First-principles data

Within transition-state theory on ωB97M(2)//PBE0-D3(BJ), the gas-phase reaction Pt(Me-amd)2 + H2O → Pt(OH)(Me-amd) + HMe-amd (Me-amd: N,N'-dimethylacetamidinato) (remark: not checked against measurements; the saddle lies below the separated products; the barrier from the reactants' complex may be much higher) is found to have a log10 of the effective first-order rate constant in s⁻¹ for 100 Pa of coreactant at 200 °C of -7.7, a log10 of the effective first-order rate constant in s⁻¹ for 100 Pa of coreactant at 300 °C of -4.7 and a log10 of the effective first-order rate constant in s⁻¹ for 100 Pa of coreactant at 400 °C of -3.3. Within transition-state theory on ωB97M-V//PBE0-D3(BJ), the gas-phase reaction SiH2Br2 + NH3 → SiHBr2(NH2) + H2 (remark: not checked against measurements; the barrier from the reactants' complex may be much higher) is found to have a log10 of the effective first-order rate constant in s⁻¹ for 100 Pa of coreactant at 200 °C of -13.4, a log10 of the effective first-order rate constant in s⁻¹ for 100 Pa of coreactant at 300 °C of -10.6 and a log10 of the effective first-order rate constant in s⁻¹ for 100 Pa of coreactant at 400 °C of -8.5. Within transition-state theory on ωB97M-V//PBE0-D3(BJ), the gas-phase reaction SiBr4 + H2S → SiBr3(SH) + HBr (remark: not checked against measurements; the barrier from the reactants' complex may be much higher) is found to have a log10 of the effective first-order rate constant in s⁻¹ for 100 Pa of coreactant at 200 °C of -13.6, a log10 of the effective first-order rate constant in s⁻¹ for 100 Pa of coreactant at 300 °C of -10.7 and a log10 of the effective first-order rate constant in s⁻¹ for 100 Pa of coreactant at 400 °C of -8.6. Within transition-state theory on PBE0-D3(BJ), the gas-phase reaction Mg(EtCp)2 + H2O → Mg(EtCp)(OH) + EtCpH (remark: not checked against measurements; the saddle lies below the separated products; the barrier from the reactants' complex may be much higher) is found to have a log10 of the effective first-order rate constant in s⁻¹ for 100 Pa of coreactant at 200 °C of 1.1, a log10 of the effective first-order rate constant in s⁻¹ for 100 Pa of coreactant at 300 °C of 1.4 and a log10 of the effective first-order rate constant in s⁻¹ for 100 Pa of coreactant at 400 °C of 1.6. Within transition-state theory on ωB97M(2)//PBE0-D3(BJ), the gas-phase reaction Sn(iPr)(NMe2)3 + H2O → Sn(NMe2)3(OH) + C3H8 (remark: not checked against measurements; the barrier from the reactants' complex may be much higher) is found to have a log10 of the effective first-order rate constant in s⁻¹ for 100 Pa of coreactant at 200 °C of -13.7, a log10 of the effective first-order rate constant in s⁻¹ for 100 Pa of coreactant at 300 °C of -10.8 and a log10 of the effective first-order rate constant in s⁻¹ for 100 Pa of coreactant at 400 °C of -8.8. Within transition-state theory on PBE0-D3(BJ), the gas-phase reaction SiMe3(NC4H8) + HF → SiMe2F(NC4H8) + CH4 (NC4H8: pyrrolidino) (remark: not checked against measurements; the barrier from the reactants' complex may be much higher) is found to have a log10 of the effective first-order rate constant in s⁻¹ for 100 Pa of coreactant at 200 °C of -11.5, a log10 of the effective first-order rate constant in s⁻¹ for 100 Pa of coreactant at 300 °C of -9.2 and a log10 of the effective first-order rate constant in s⁻¹ for 100 Pa of coreactant at 400 °C of -7.5. the gas-phase reaction Hf(NEt2)4 + H2O → Hf(NEt2)3(OH) + HNEt2 was studied in transition-state theory on ωB97M-V//PBE0-D3(BJ) (remark: not checked against measurements; the reactants first form a complex; the barrier from the reactants' complex may be much higher), where its log10 of the effective first-order rate constant in s⁻¹ for 100 Pa of coreactant at 200 °C equals 4.2, its log10 of the effective first-order rate constant in s⁻¹ for 100 Pa of coreactant at 300 °C equals 3.8 and its log10 of the effective first-order rate constant in s⁻¹ for 100 Pa of coreactant at 400 °C equals 3.5. Within transition-state theory on r²SCAN-D4//PBE0-D3(BJ), the gas-phase reaction Rh(acac)3 + H2 → RhH(acac)2 + Hacac (acac: acetylacetonato) (remark: not checked against measurements; oxidative addition wasn't searched) is found to have a log10 of the effective first-order rate constant in s⁻¹ for 100 Pa of coreactant at 200 °C of -12.4, a log10 of the effective first-order rate constant in s⁻¹ for 100 Pa of coreactant at 300 °C of -9.3 and a log10 of the effective first-order rate constant in s⁻¹ for 100 Pa of coreactant at 400 °C of -7.0. the gas-phase reaction RuCp(allyl)(CO) + H2 → RuCpH(CO) + propene was studied in transition-state theory on CCSD(T)//PBE0-D3(BJ) (remark: not checked against measurements; oxidative addition wasn't searched), where its log10 of the effective first-order rate constant in s⁻¹ for 100 Pa of coreactant at 200 °C equals -17.8, its log10 of the effective first-order rate constant in s⁻¹ for 100 Pa of coreactant at 300 °C equals -13.9 and its log10 of the effective first-order rate constant in s⁻¹ for 100 Pa of coreactant at 400 °C equals -11.2. Within transition-state theory on ωB97M-V//PBE0-D3(BJ), the gas-phase reaction SiEt4 + HF → SiEt3F + C2H6 (remark: not checked against measurements; the barrier from the reactants' complex may be much higher) is found to have a log10 of the effective first-order rate constant in s⁻¹ for 100 Pa of coreactant at 200 °C of -13.2, a log10 of the effective first-order rate constant in s⁻¹ for 100 Pa of coreactant at 300 °C of -10.4 and a log10 of the effective first-order rate constant in s⁻¹ for 100 Pa of coreactant at 400 °C of -8.4. Within transition-state theory on PBE0-D3(BJ), the gas-phase reaction Y(OtBu)3 + NH3 → Y(NH2)(OtBu)2 + tBuOH (remark: not checked against measurements; the saddle lies below the separated products; the reactants first form a complex; the barrier from the reactants' complex may be much higher) is found to have a log10 of the effective first-order rate constant in s⁻¹ for 100 Pa of coreactant at 200 °C of -0.6, a log10 of the effective first-order rate constant in s⁻¹ for 100 Pa of coreactant at 300 °C of 1.0 and a log10 of the effective first-order rate constant in s⁻¹ for 100 Pa of coreactant at 400 °C of 2.1. the gas-phase reaction ZnCl2 + H2S → ZnCl(SH) + HCl was studied in transition-state theory on CCSD(T)//PBE0-D3(BJ) (remark: not checked against measurements; the barrier from the reactants' complex may be much higher), where its log10 of the effective first-order rate constant in s⁻¹ for 100 Pa of coreactant at 200 °C equals 0.1, its log10 of the effective first-order rate constant in s⁻¹ for 100 Pa of coreactant at 300 °C equals 0.7 and its log10 of the effective first-order rate constant in s⁻¹ for 100 Pa of coreactant at 400 °C equals 1.2. the gas-phase reaction AsH3 + HF → AsH2F + H2 was studied in transition-state theory on PBE0-D3(BJ) (remark: not checked against measurements; the barrier from the reactants' complex may be much higher), where its log10 of the effective first-order rate constant in s⁻¹ for 100 Pa of coreactant at 200 °C equals -19.9, its log10 of the effective first-order rate constant in s⁻¹ for 100 Pa of coreactant at 300 °C equals -15.6 and its log10 of the effective first-order rate constant in s⁻¹ for 100 Pa of coreactant at 400 °C equals -12.7. Within transition-state theory on ωB97M(2)//PBE0-D3(BJ), the gas-phase reaction ZnF2 + NH3 → ZnF(NH2) + HF (remark: not checked against measurements; the saddle lies below the separated products; the reactants first form a complex; the barrier from the reactants' complex may be much higher) is found to have a log10 of the effective first-order rate constant in s⁻¹ for 100 Pa of coreactant at 200 °C of 3.6, a log10 of the effective first-order rate constant in s⁻¹ for 100 Pa of coreactant at 300 °C of 4.1 and a log10 of the effective first-order rate constant in s⁻¹ for 100 Pa of coreactant at 400 °C of 4.0. Within transition-state theory on PBE0-D3(BJ), the gas-phase reaction Rh(thd)3 + H2 → RhH(thd)2 + Hthd (thd: 2,2,6,6-tetramethyl-3,5-heptanedionato) (remark: not checked against measurements; oxidative addition wasn't searched) is found to have a log10 of the effective first-order rate constant in s⁻¹ for 100 Pa of coreactant at 200 °C of -12.6, a log10 of the effective first-order rate constant in s⁻¹ for 100 Pa of coreactant at 300 °C of -9.6 and a log10 of the effective first-order rate constant in s⁻¹ for 100 Pa of coreactant at 400 °C of -7.4. Within transition-state theory on CCSD(T)//PBE0-D3(BJ), the gas-phase reaction SnCl4 + H2S → SnCl3(SH) + HCl (remark: not checked against measurements; the barrier from the reactants' complex may be much higher) is found to have a log10 of the effective first-order rate constant in s⁻¹ for 100 Pa of coreactant at 200 °C of -6.2, a log10 of the effective first-order rate constant in s⁻¹ for 100 Pa of coreactant at 300 °C of -4.6 and a log10 of the effective first-order rate constant in s⁻¹ for 100 Pa of coreactant at 400 °C of -3.4. Within transition-state theory on PBE0-D3(BJ), the gas-phase reaction Sn(OEt)4 + H2O → Sn(OH)(OEt)3 + EtOH (remark: not checked against measurements; the saddle lies below the separated products; the reactants first form a complex; the barrier from the reactants' complex may be much higher) is found to have a log10 of the effective first-order rate constant in s⁻¹ for 100 Pa of coreactant at 200 °C of 3.3, a log10 of the effective first-order rate constant in s⁻¹ for 100 Pa of coreactant at 300 °C of 3.0 and a log10 of the effective first-order rate constant in s⁻¹ for 100 Pa of coreactant at 400 °C of 2.9. the gas-phase reaction RhF3 + H2 → RhHF2 + HF was studied in transition-state theory on r²SCAN-D4//PBE0-D3(BJ) (remark: not checked against measurements; oxidative addition wasn't searched), where its log10 of the effective first-order rate constant in s⁻¹ for 100 Pa of coreactant at 200 °C equals 1.5, its log10 of the effective first-order rate constant in s⁻¹ for 100 Pa of coreactant at 300 °C equals 1.9 and its log10 of the effective first-order rate constant in s⁻¹ for 100 Pa of coreactant at 400 °C equals 2.2. Within transition-state theory on PBE0-D3(BJ), the gas-phase reaction B(OMe)3 + NH3 → B(NH2)(OMe)2 + MeOH (remark: not checked against measurements; the barrier from the reactants' complex may be much higher) is found to have a log10 of the effective first-order rate constant in s⁻¹ for 100 Pa of coreactant at 200 °C of -8.2, a log10 of the effective first-order rate constant in s⁻¹ for 100 Pa of coreactant at 300 °C of -6.3 and a log10 of the effective first-order rate constant in s⁻¹ for 100 Pa of coreactant at 400 °C of -4.9. Within transition-state theory on r²SCAN-D4//PBE0-D3(BJ), the gas-phase reaction MoOBr3 + NH3 → MoOBr2(NH2) + HBr (remark: not checked against measurements; the saddle lies below the separated products; the barrier from the reactants' complex may be much higher) is found to have a log10 of the effective first-order rate constant in s⁻¹ for 100 Pa of coreactant at 200 °C of -3.3, a log10 of the effective first-order rate constant in s⁻¹ for 100 Pa of coreactant at 300 °C of -2.3 and a log10 of the effective first-order rate constant in s⁻¹ for 100 Pa of coreactant at 400 °C of -1.6. the gas-phase reaction Si(NEtMe)4 + NH3 → Si(NH2)(NEtMe)3 + HNEtMe was studied in transition-state theory on ωB97M-V//PBE0-D3(BJ) (remark: not checked against measurements; the barrier from the reactants' complex may be much higher), where its log10 of the effective first-order rate constant in s⁻¹ for 100 Pa of coreactant at 200 °C equals -17.7, its log10 of the effective first-order rate constant in s⁻¹ for 100 Pa of coreactant at 300 °C equals -14.4 and its log10 of the effective first-order rate constant in s⁻¹ for 100 Pa of coreactant at 400 °C equals -12.0. Within transition-state theory on r²SCAN-D4//ωB97M-V, the gas-phase reaction SnCl2 + H2O → SnCl(OH) + HCl (remark: not checked against measurements; the saddle lies below the separated products; the barrier from the reactants' complex may be much higher) is found to have a log10 of the effective first-order rate constant in s⁻¹ for 100 Pa of coreactant at 200 °C of 0.9, a log10 of the effective first-order rate constant in s⁻¹ for 100 Pa of coreactant at 300 °C of 1.2 and a log10 of the effective first-order rate constant in s⁻¹ for 100 Pa of coreactant at 400 °C of 1.5. Within transition-state theory on r²SCAN-D4//PBE0-D3(BJ), the gas-phase reaction SiMe3(OMe) + H2O → SiMe2(OH)(OMe) + CH4 (remark: not checked against measurements; the barrier from the reactants' complex may be much higher) is found to have a log10 of the effective first-order rate constant in s⁻¹ for 100 Pa of coreactant at 200 °C of -16.5, a log10 of the effective first-order rate constant in s⁻¹ for 100 Pa of coreactant at 300 °C of -13.3 and a log10 of the effective first-order rate constant in s⁻¹ for 100 Pa of coreactant at 400 °C of -11.0. the gas-phase reaction AlEt2Cl + HF → AlEtFCl + C2H6 was studied in transition-state theory on CCSD(T)//PBE0-D3(BJ) (remark: not checked against measurements; the reactants first form a complex; the barrier from the reactants' complex may be much higher), where its log10 of the effective first-order rate constant in s⁻¹ for 100 Pa of coreactant at 200 °C equals 4.3, its log10 of the effective first-order rate constant in s⁻¹ for 100 Pa of coreactant at 300 °C equals 4.0 and its log10 of the effective first-order rate constant in s⁻¹ for 100 Pa of coreactant at 400 °C equals 3.9. Within transition-state theory on ωB97M(2)//PBE0-D3(BJ), the gas-phase reaction SeI2 + NH3 → SeI(NH2) + HI (remark: not checked against measurements; the barrier from the reactants' complex may be much higher) is found to have a log10 of the effective first-order rate constant in s⁻¹ for 100 Pa of coreactant at 200 °C of -5.2, a log10 of the effective first-order rate constant in s⁻¹ for 100 Pa of coreactant at 300 °C of -3.9 and a log10 of the effective first-order rate constant in s⁻¹ for 100 Pa of coreactant at 400 °C of -3.0. Within transition-state theory on ωB97M(2)//PBE0-D3(BJ), the gas-phase reaction Fe(iPr-amd)3 + H2O → Fe(OH)(iPr-amd)2 + HiPr-amd (iPr-amd: N,N'-diisopropylacetamidinato) (remark: not checked against measurements; a ground state's spin is unsure; the barrier from the reactants' complex may be much higher) is found to have a log10 of the effective first-order rate constant in s⁻¹ for 100 Pa of coreactant at 200 °C of -3.2, a log10 of the effective first-order rate constant in s⁻¹ for 100 Pa of coreactant at 300 °C of -2.4 and a log10 of the effective first-order rate constant in s⁻¹ for 100 Pa of coreactant at 400 °C of -1.9. the gas-phase reaction V(OMe)4 + H2O → V(OH)(OMe)3 + MeOH was studied in transition-state theory on ωB97M(2)//PBE0-D3(BJ) (remark: not checked against measurements; the barrier from the reactants' complex may be much higher), where its log10 of the effective first-order rate constant in s⁻¹ for 100 Pa of coreactant at 200 °C equals -0.2, its log10 of the effective first-order rate constant in s⁻¹ for 100 Pa of coreactant at 300 °C equals 0.3 and its log10 of the effective first-order rate constant in s⁻¹ for 100 Pa of coreactant at 400 °C equals 0.7. Within transition-state theory on PBE0-D3(BJ), the gas-phase reaction SiMe4 + NH3 → SiMe3(NH2) + CH4 (remark: not checked against measurements; the barrier from the reactants' complex may be much higher) is found to have a log10 of the effective first-order rate constant in s⁻¹ for 100 Pa of coreactant at 200 °C of -19.6, a log10 of the effective first-order rate constant in s⁻¹ for 100 Pa of coreactant at 300 °C of -15.5 and a log10 of the effective first-order rate constant in s⁻¹ for 100 Pa of coreactant at 400 °C of -12.7. Within transition-state theory on ωB97M(2)//PBE0-D3(BJ), the gas-phase reaction Co(MeCp)2 + H2O → Co(MeCp)(OH) + MeCpH (remark: not checked against measurements; the saddle lies below the separated products; far from the other functionals; a ground state's spin is unsure; the products need a change of spin; the barrier from the reactants' complex may be much higher) is found to have a log10 of the effective first-order rate constant in s⁻¹ for 100 Pa of coreactant at 200 °C of -15.7, a log10 of the effective first-order rate constant in s⁻¹ for 100 Pa of coreactant at 300 °C of -12.6 and a log10 of the effective first-order rate constant in s⁻¹ for 100 Pa of coreactant at 400 °C of -10.3. the gas-phase reaction SiMe3(NEt2) + H2O → SiMe3(OH) + HNEt2 was studied in transition-state theory on ωB97M(2)//PBE0-D3(BJ) (remark: not checked against measurements; the barrier from the reactants' complex may be much higher), where its log10 of the effective first-order rate constant in s⁻¹ for 100 Pa of coreactant at 200 °C equals -8.1, its log10 of the effective first-order rate constant in s⁻¹ for 100 Pa of coreactant at 300 °C equals -6.3 and its log10 of the effective first-order rate constant in s⁻¹ for 100 Pa of coreactant at 400 °C equals -5.1. Within transition-state theory on ωB97M(2)//PBE0-D3(BJ), the gas-phase reaction ZrCl4 + H2S → ZrCl3(SH) + HCl (remark: not checked against measurements; the barrier from the reactants' complex may be much higher) is found to have a log10 of the effective first-order rate constant in s⁻¹ for 100 Pa of coreactant at 200 °C of -4.3, a log10 of the effective first-order rate constant in s⁻¹ for 100 Pa of coreactant at 300 °C of -2.9 and a log10 of the effective first-order rate constant in s⁻¹ for 100 Pa of coreactant at 400 °C of -2.0. the gas-phase reaction Zr(MeCp)2Me(OMe) + H2O → Zr(MeCp)Me(OH)(OMe) + MeCpH was studied in transition-state theory on ωB97M-V//PBE0-D3(BJ) (remark: not checked against measurements; the barrier from the reactants' complex may be much higher), where its log10 of the effective first-order rate constant in s⁻¹ for 100 Pa of coreactant at 200 °C equals -7.6, its log10 of the effective first-order rate constant in s⁻¹ for 100 Pa of coreactant at 300 °C equals -5.9 and its log10 of the effective first-order rate constant in s⁻¹ for 100 Pa of coreactant at 400 °C equals -4.7.